- ScBeCF (P-3m1): r²SCAN calculated density 3.24 g/cm³, decomposition energy ΔE_d (compound minus competing phases) -8 meV per atom, atomization energy per atom 5.88 eV atom⁻¹
- Ag3Mg2F7 (I4/mmm): r²SCAN calculated density 5.55 g/cm³, decomposition energy ΔE_d (compound minus competing phases) 23 meV per atom, atomization energy per atom 3.99 eV atom⁻¹
- CaAlAsS (P3m1): r²SCAN calculated density 3.09 g/cm³, decomposition energy ΔE_d (compound minus competing phases) 124 meV per atom, atomization energy per atom 4.29 eV atom⁻¹
- ordered FeSe0.5S1.5 (R-3): r²SCAN calculated density 5.71 g/cm³, decomposition energy ΔE_d (compound minus competing phases) 61 meV per atom, atomization energy per atom 3.86 eV atom⁻¹